DFT results

Within HSE06 hybrid DFT, wurtzite GaN alloyed with Ca and Ti at 16.7% and 16.7% of the cation sites, respectively (stress-free, Ga32Ca8Ti8N48 SQS supercell, one configuration, monodomain) (remark: the same calculation in r2SCAN+rVV10 missed its lab check) is found to have a piezoelectric constant d33 of 6.7 pm/V, a piezoelectric constant d31 of -3.0 pm/V, a piezoelectric constant d15 of -3.3 pm/V and a piezoelectric constant d33,f of a clamped film (along c) of 4.10 pm/V.
Gd-substituted wurtzite AlN (4.17% cation-site substitution) (stress-free, Al46Gd2N48 SQS supercell, one configuration, monodomain) was studied in r2SCAN meta-GGA (remark: the same calculation in r2SCAN+rVV10 missed its lab check), where its piezoelectric constant d33 equals 5.6 pm/V, its piezoelectric constant d31 equals -2.3 pm/V, its piezoelectric constant d15 equals -3.0 pm/V and its piezoelectric constant d33,f of a clamped film (along c) equals 4.18 pm/V.
wurtzite Al0.67Sc0.33N with Si on 2.08% of the cation sites and C on 2.08% of the anion sites (stress-free, one quasi-random Al31Sc16SiCN47 cell, single domain) was studied in DFT-LDA (remark: the same calculation in r2SCAN+rVV10 missed its lab check), where its piezoelectric constant d33 equals 32.4 pm/V, its piezoelectric constant d31 equals -11.5 pm/V, its piezoelectric constant d15 equals -2.5 pm/V and its piezoelectric constant d33,f of a clamped film (along c) equals 15.34 pm/V.
Within HSE06 hybrid DFT, Hf0.5Zr0.5O2 (polar orthorhombic, Pca2_1) co-doped with La on 6.25% and Ga on 6.25% of cation sites, with charge-compensating vacancies on 3.12% of the O sublattice (at zero stress, single quasirandom Hf14Zr14La2Ga2O62 supercell without domain walls, tensor axes: 1 long axis, 3 along P (P = 0 in fluorite)) (remark: not checked against measurements) is found to have a piezoelectric constant d33 of -1.5 pm/V, a piezoelectric constant d31 of -3.4 pm/V, a piezoelectric constant d32 of -2.5 pm/V, a piezoelectric constant d15 of -4.0 pm/V, a piezoelectric constant d24 of 4.6 pm/V and a piezoelectric constant d33,f of a clamped film (along c) of -3.32 pm/V.
Within DFT (PBEsol), ZrO2 (polar orthorhombic, Pca2_1) co-doped with Al on 12.5% and Si on 6.25% of cation sites, with charge-compensating vacancies on 3.12% of the O sublattice (at zero stress, single quasirandom Zr26Al4Si2O62 supercell without domain walls, tensor axes: 1 long axis, 3 along P (P = 0 in fluorite)) (remark: not checked against measurements; the polar phase is strongly distorted; uncertain, as one strain is very soft) is found to have a piezoelectric constant d33 of -3.6 pm/V, a piezoelectric constant d31 of 3.0 pm/V, a piezoelectric constant d32 of -5.2 pm/V, a piezoelectric constant d15 of -19.1 pm/V and a piezoelectric constant d24 of 11.9 pm/V.
polar orthorhombic (Pca21) ZrO2 with Ba on 3.12% of the cation sites and compensating vacancies on 1.56% of the O sites (at zero stress, single quasirandom Zr31BaO63 supercell without domain walls, tensor axes: 1 long axis, 3 along P (P = 0 in fluorite)) was studied in DFT-LDA (remark: not checked against measurements), where its piezoelectric constant d33 equals -3.7 pm/V, its piezoelectric constant d31 equals -0.3 pm/V, its piezoelectric constant d32 equals -4.1 pm/V, its piezoelectric constant d15 equals -2.0 pm/V, its piezoelectric constant d24 equals 8.2 pm/V and its piezoelectric constant d33,f of a clamped film (along c) equals -5.18 pm/V.
wurtzite GaN alloyed with Be and Zr at 8.33% and 8.33% of the cation sites, respectively (stress-free, Ga40Be4Zr4N48 SQS supercell, one configuration, monodomain) was studied in r2SCAN+rVV10 (remark: this method missed its lab check), where its piezoelectric constant d33 equals 4.3 pm/V, its piezoelectric constant d31 equals -2.0 pm/V, its piezoelectric constant d15 equals -3.3 pm/V and its piezoelectric constant d33,f of a clamped film (along c) equals 3.05 pm/V.
polar orthorhombic (Pca21) Hf0.5Zr0.5O2 with Al on 6.25% of the cation sites and W on 3.12% of the cation sites (stress-free, one quasi-random Zr15Hf14Al2WO64 cell, single domain, axis 1 the long one and 3 along the polarization as counted from fluorite) was studied in DFT-LDA (remark: not checked against measurements; uncertain, as one strain is very soft), where its piezoelectric constant d33 equals -3.0 pm/V, its piezoelectric constant d31 equals -3.3 pm/V, its piezoelectric constant d32 equals -2.2 pm/V, its piezoelectric constant d15 equals -3.5 pm/V and its piezoelectric constant d24 equals 9.5 pm/V.
Within DFT-LDA, polar orthorhombic (Pca21) ZrO2 with Nd on 6.25% of the cation sites and compensating vacancies on 1.56% of the O sites (at zero stress, single quasirandom Zr30Nd2O63 supercell without domain walls, tensor axes: 1 long axis, 3 along P (P = 0 in fluorite)) (remark: not checked against measurements) is found to have a piezoelectric constant d33 of -4.2 pm/V, a piezoelectric constant d31 of 0.2 pm/V, a piezoelectric constant d32 of -3.4 pm/V, a piezoelectric constant d15 of -1.7 pm/V, a piezoelectric constant d24 of 9.5 pm/V and a piezoelectric constant d33,f of a clamped film (along c) of -5.34 pm/V.
wurtzite AlN alloyed with Be and Hf at 8.33% and 8.33% of the cation sites, respectively (stress-free, Al40Be4Hf4N48 SQS supercell, one configuration, monodomain) was studied in r2SCAN meta-GGA (remark: the same calculation in r2SCAN+rVV10 missed its lab check), where its piezoelectric constant d33 equals 7.6 pm/V, its piezoelectric constant d31 equals -3.1 pm/V, its piezoelectric constant d15 equals -2.2 pm/V and its piezoelectric constant d33,f of a clamped film (along c) equals 5.29 pm/V.
C/O co-substituted wurtzite-type Al0.75Sc0.25N with anion fractions x_C = 2.08% and x_O = 2.08% (stress-free, Al36Sc12CN46O SQS supercell, one configuration, monodomain) was studied in HSE06 hybrid DFT (remark: the same calculation in r2SCAN+rVV10 missed its lab check), where its piezoelectric constant d33 equals 16.3 pm/V, its piezoelectric constant d31 equals -5.8 pm/V, its piezoelectric constant d15 equals -2.3 pm/V and its piezoelectric constant d33,f of a clamped film (along c) equals 10.06 pm/V.
Within DFT (PBEsol), Er-substituted wurtzite AlN (33.3% cation-site substitution) (stress-free, Al32Er16N48 SQS supercell, one configuration, monodomain) (remark: the same calculation in r2SCAN+rVV10 missed its lab check) is found to have a piezoelectric constant d33 of 20.0 pm/V, a piezoelectric constant d31 of -8.3 pm/V, a piezoelectric constant d15 of -4.8 pm/V and a piezoelectric constant d33,f of a clamped film (along c) of 10.34 pm/V.
Within DFT (PBEsol), polar orthorhombic (Pca21) Hf0.5Zr0.5O2 with Ga on 18.8% of the cation sites and compensating vacancies on 4.69% of the O sites (stress-free, one quasi-random Hf13Zr13Ga6O61 cell, single domain, axis 1 the long one and 3 along the polarization as counted from fluorite) (remark: not checked against measurements) is found to have a piezoelectric constant d33 of -4.2 pm/V, a piezoelectric constant d31 of -0.5 pm/V, a piezoelectric constant d32 of -1.9 pm/V, a piezoelectric constant d15 of 0.0 pm/V, a piezoelectric constant d24 of 7.8 pm/V and a piezoelectric constant d33,f of a clamped film (along c) of -4.95 pm/V.
Within r2SCAN+rVV10, wurtzite AlN with Sb on 33.3% of the cation sites (stress-free, one quasi-random Al32Sb16N48 cell, single domain) (remark: this method missed its lab check; the gap is narrow, which makes responses unsure; functionals disagree widely) is found to have a piezoelectric constant d33 of 3.6 pm/V and a piezoelectric constant d33,f of a clamped film (along c) of 3.37 pm/V.
Within DFT-LDA, Zn-substituted wurtzite BeO (4.17% cation-site substitution) (stress-free, Be46Zn2O48 SQS supercell, one configuration, monodomain) (remark: not checked against measurements) is found to have a piezoelectric constant d33 of 1.3 pm/V, a piezoelectric constant d31 of -0.7 pm/V, a piezoelectric constant d15 of -1.0 pm/V and a piezoelectric constant d33,f of a clamped film (along c) of 1.01 pm/V.
Within DFT-LDA, ZrO2 (polar orthorhombic, Pca2_1) co-doped with Y on 6.25% and Ge on 3.12% of cation sites, with charge-compensating vacancies on 1.56% of the O sublattice (at zero stress, single quasirandom Zr29Y2GeO63 supercell without domain walls, tensor axes: 1 long axis, 3 along P (P = 0 in fluorite)) (remark: not checked against measurements; functionals disagree widely) is found to have a piezoelectric constant d33 of -3.5 pm/V and a piezoelectric constant d33,f of a clamped film (along c) of -4.61 pm/V.
wurtzite Al0.67Sc0.33N with Zn on 4.17% of the cation sites and Si on 4.17% of the cation sites (stress-free, one quasi-random Al28Sc16Si2Zn2N48 cell, single domain) was studied in r2SCAN meta-GGA (remark: the same calculation in r2SCAN+rVV10 missed its lab check), where its piezoelectric constant d33 equals 20.1 pm/V, its piezoelectric constant d31 equals -7.3 pm/V, its piezoelectric constant d15 equals -2.6 pm/V and its piezoelectric constant d33,f of a clamped film (along c) equals 11.09 pm/V.
polar orthorhombic ZrO2 doped with 6.25% Sc (cation-site basis) with both compensating (1.56%) and uncompensated (3.12%) vacancies on the O sites (at zero stress, single quasirandom Zr30Sc2O61 supercell without domain walls, tensor axes: 1 long axis, 3 along P (P = 0 in fluorite)) was studied in DFT-LDA (remark: not checked against measurements), where its piezoelectric constant d33 equals -5.5 pm/V, its piezoelectric constant d31 equals 0.9 pm/V, its piezoelectric constant d32 equals -2.7 pm/V, its piezoelectric constant d15 equals -1.1 pm/V, its piezoelectric constant d24 equals 9.9 pm/V and its piezoelectric constant d33,f of a clamped film (along c) equals -6.18 pm/V.
Within r2SCAN meta-GGA, polar orthorhombic (Pca21) Hf0.5Zr0.5O2 with Er on 6.25% of the cation sites and compensating vacancies on 1.56% of the O sites (stress-free, one quasi-random Hf15Zr15Er2O63 cell, single domain, axis 1 the long one and 3 along the polarization as counted from fluorite) (remark: not checked against measurements) is found to have a piezoelectric constant d33 of -1.6 pm/V, a piezoelectric constant d31 of -2.8 pm/V, a piezoelectric constant d32 of -2.5 pm/V, a piezoelectric constant d15 of -3.0 pm/V, a piezoelectric constant d24 of 7.6 pm/V and a piezoelectric constant d33,f of a clamped film (along c) of -3.24 pm/V.
Y-substituted wurtzite GaN (33.3% cation-site substitution) (stress-free, Ga32Y16N48 SQS supercell, one configuration, monodomain) was studied in DFT-LDA (remark: the same calculation in r2SCAN+rVV10 missed its lab check), where its piezoelectric constant d33 equals 18.6 pm/V, its piezoelectric constant d31 equals -8.1 pm/V, its piezoelectric constant d15 equals -6.3 pm/V and its piezoelectric constant d33,f of a clamped film (along c) equals 9.27 pm/V.
Within r2SCAN meta-GGA, polar orthorhombic Hf0.5Zr0.5O2 (space group Pca2_1) with 12.5% of the cations replaced by Ga and 12.5% by Ta (at zero stress, single quasirandom Hf12Zr12Ga4Ta4O64 supercell without domain walls, tensor axes: 1 long axis, 3 along P (P = 0 in fluorite)) (remark: not checked against measurements; the polar phase is strongly distorted; uncertain, as one strain is very soft; functionals disagree widely) is found to have a piezoelectric constant d33 of -6.2 pm/V.
Within DFT (PBEsol), wurtzite GaN:Hf with 12.5% cation-site substitution and 4.17% of cation sites vacant for charge compensation (stress-free, Ga40Hf6N48 SQS supercell, one configuration, monodomain) (remark: the same calculation in r2SCAN+rVV10 missed its lab check) is found to have a piezoelectric constant d33 of 6.5 pm/V, a piezoelectric constant d31 of -2.4 pm/V, a piezoelectric constant d15 of -3.1 pm/V and a piezoelectric constant d33,f of a clamped film (along c) of 4.74 pm/V.
Within DFT-LDA, Hf0.5Zr0.5O2 (polar orthorhombic, Pca2_1) co-doped with Al on 6.25% and Sc on 6.25% of cation sites, with charge-compensating vacancies on 3.12% of the O sublattice (at zero stress, single quasirandom Hf14Zr14Al2Sc2O62 supercell without domain walls, tensor axes: 1 long axis, 3 along P (P = 0 in fluorite)) (remark: not checked against measurements; a more distorted form of the stress-free polar phase is lower; uncertain, as one strain is very soft) is found to have a piezoelectric constant d33 of -4.2 pm/V, a piezoelectric constant d31 of 0.3 pm/V, a piezoelectric constant d32 of -3.3 pm/V, a piezoelectric constant d15 of -1.0 pm/V and a piezoelectric constant d24 of 15.1 pm/V.
Within DFT (PBEsol), wurtzite GaN with Li on 12.5% of the cation sites and Si on 25% of the cation sites (stress-free, one quasi-random Ga30Si12Li6N48 cell, single domain) (remark: the same calculation in r2SCAN+rVV10 missed its lab check) is found to have a piezoelectric constant d33 of 3.0 pm/V, a piezoelectric constant d31 of -1.5 pm/V, a piezoelectric constant d15 of -2.9 pm/V and a piezoelectric constant d33,f of a clamped film (along c) of 2.26 pm/V.